First-principles data

MACE-MPA-0 (machine-learned potential) predicts that tetragonal BaNi2As2 (space group I4/mmm) (+2.25% biaxial strain in the (001) plane) has an E_strain of 4.975 meV/atom and a mean in-plane stress (negative in compression) of 1.769 GPa. PET-OMat-S (machine-learned potential) gives Mg2HfSiO6 (space group R3) (+2.4% uniaxial strain along [0001]) an E_strain of 4.357 meV/atom and a tension-positive uniaxial stress of 5.434 GPa. PBEsol+D3(BJ) gives Cd3Se2Te (space group P3m1) (+3% biaxial strain in the (0001) plane, other dimensions held) an E_strain of 17.56 meV/atom and a mean in-plane stress (negative in compression) of 3.178 GPa. PET-MAD-S 1.6 (machine-learned potential) gives ordered AlAs0.8Sb0.2 (space group I-4m2) (+1% biaxial strain in (001), no Poisson relaxation) an E_strain of 2.128 meV/atom and a mean in-plane stress (negative in compression) of 1.384 GPa. PBE predicts that ordered Ga0.5Al0.5N (space group P3m1) ((0001) biaxial strain, ε = +1.5%) (remark: doubtful: it includes the strain energy of another functional's geometry) has an E_strain of -1.953 meV/atom. MACE-MPA-0 (machine-learned potential) predicts that TiSiO4 (space group P2) ((010) biaxial strain, ε = +2%) has an E_strain of 2.723 meV/atom and a mean in-plane stress (negative in compression) of 1.393 GPa. MACE-MPA-0+D3(BJ) (machine-learned potential) predicts that Sc3GaAlN5 (space group I4mm) (+1.5% biaxial strain in the (001) plane, other dimensions held) has an E_strain of 6.837 meV/atom and a mean in-plane stress (negative in compression) of 6.712 GPa. MACE-MPA-0 (machine-learned potential) predicts that vacancy-ordered double perovskite Cs2SnCl6 (+2.4% strain applied along the [001] axis) has an E_strain of 0.944 meV/atom and a tension-positive uniaxial stress of 0.336 GPa. r²SCAN gives Ge2Si (space group P3m1) (+2% strain along the [11-20] axis, no transverse cell relaxation) an E_strain of 4.216 meV/atom and a tension-positive uniaxial stress of 3.225 GPa. PBEsol predicts that columbite-type SnO2 (+2% biaxial strain in (010), no Poisson relaxation) has an E_strain of 11.47 meV/atom and a mean in-plane stress (negative in compression) of 7.821 GPa. revPBE+D3(BJ) gives ordered In0.5Al0.5P (space group P-4m2) (-1% strain applied along the [001] axis) an E_strain of 0.460 meV/atom and a tension-positive uniaxial stress of -0.625 GPa. PET-OMAD-S+D3(BJ) (machine-learned potential) predicts that ZrSSe (space group P3m1) (-2.4% uniaxial strain along [11-20]) has an E_strain of 4.413 meV/atom and a tension-positive uniaxial stress of -2.680 GPa. PET-OMat-S (machine-learned potential) gives a 2D sheet of Ge2MoCrTe6 (+2% in-plane biaxial strain) an E_strain of 6.095 meV/atom and a mean in-plane stress (σxx + σyy)/2 (negative in compression) of 1.134 N/m. rigid-ion Morse (force field) predicts that Mg2TiGeO6 (space group R3) (-0.5% biaxial strain in the (0001) plane) has an E_strain of 0.713 meV/atom and a mean in-plane stress (negative in compression) of -2.219 GPa. MACE-MPA-0 (machine-learned potential) gives In2Ga2P3Sb (space group Amm2) (+1% biaxial strain in the (010) plane) an E_strain of 1.785 meV/atom and a mean in-plane stress (negative in compression) of 1.109 GPa. PET-MAD-S 1.6 (machine-learned potential) predicts that ordered NaAl0.5In0.5Si2O6 (space group C2) ((001) biaxial strain, ε = +1.2%) has an E_strain of 2.161 meV/atom and a mean in-plane stress (negative in compression) of 2.530 GPa. PW91 predicts that a sheet of BN (+2.4% biaxial strain in its plane) has an E_strain of 32.63 meV/atom and a mean in-plane stress (σxx + σyy)/2 (negative in compression) of 7.595 N/m. r²SCAN predicts that Si5C3Ge2 (space group I-4m2) ((001) biaxial strain, ε = -3%) (remark: doubtful) has an E_strain of 15.70 meV/atom. MACE-MPA-0 (machine-learned potential) predicts that Ti2CSi (space group Pmm2) ((001) biaxial strain, ε = +2.4%) has an E_strain of 9.555 meV/atom and a mean in-plane stress (negative in compression) of 4.600 GPa. PET-OMat-S (machine-learned potential) predicts that MgY2NiAg (space group Cmmm) ((100) biaxial strain, ε = +3%) has an E_strain of 10.99 meV/atom and a mean in-plane stress (negative in compression) of 2.567 GPa. MACE-MPA-0 (machine-learned potential) gives LaScNb2O8 (space group I-4) (-3% uniaxial strain along [001]) an E_strain of 4.743 meV/atom and a tension-positive uniaxial stress of -3.988 GPa. MACE-MPA-0 (machine-learned potential) predicts that Cd6TeS3Se2 (space group Cm) (+1% biaxial strain in (001), no Poisson relaxation) has an E_strain of 1.696 meV/atom and a mean in-plane stress (negative in compression) of 0.910 GPa. rigid-ion Morse (force field) predicts that SnGeO4 (space group P21/c) (+1.5% biaxial strain in the (100) plane) has an E_strain of 6.506 meV/atom and a mean in-plane stress (negative in compression) of 6.382 GPa. MACE-MPA-0 (machine-learned potential) predicts that 8H-SiC (+1.6% biaxial strain in (0001), no Poisson relaxation) has an E_strain of 9.697 meV/atom and a mean in-plane stress (negative in compression) of 8.930 GPa. r²SCAN predicts that BaSrHfTiO6 (space group Cm) (-1% uniaxial strain along [001]) has an E_strain of 1.226 meV/atom and a tension-positive uniaxial stress of -2.775 GPa. PBE gives Cs2Sn2Cl3Br3 (space group P-4m2) (+2.4% uniaxial strain along [100]) an E_strain of 2.598 meV/atom and a tension-positive uniaxial stress of 0.904 GPa. PET-OMAD-S+D3(BJ) (machine-learned potential) predicts that ordered Zn0.5Hg0.5S0.5Se0.5 (space group R3m) ((0001) biaxial strain, ε = -1%) has an E_strain of 1.498 meV/atom and a mean in-plane stress (negative in compression) of -1.056 GPa. PET-OMAD-S (machine-learned potential) predicts that SnPbSeTe (space group P4/mmm) (+3% strain along the [001] axis, no transverse cell relaxation) has an E_strain of 8.951 meV/atom and a tension-positive uniaxial stress of 3.013 GPa. SevenNet-0 (machine-learned potential) gives Rb4Pd3Ni3S8 (space group C2) ((001) biaxial strain, ε = +1%) an E_strain of 0.429 meV/atom and a mean in-plane stress (negative in compression) of 0.284 GPa. PBEsol predicts that B1 LiBr (applied [001]–[110] shear of +3.6%) has an E_strain of 1.585 meV/atom and a shear component of the stress tensor of 0.710 GPa. PET-OMat-S (machine-learned potential) gives Sn5Ge3Si2 (space group Cm) (+1% biaxial strain in the (001) plane) an E_strain of 1.685 meV/atom and a mean in-plane stress (negative in compression) of 0.904 GPa. PET-OMAD-S+D3(BJ) (machine-learned potential) gives ordered CuGa0.5Al0.5S2 (space group I-4) ((001) biaxial strain, ε = +2.25%) an E_strain of 4.863 meV/atom and a mean in-plane stress (negative in compression) of 1.939 GPa.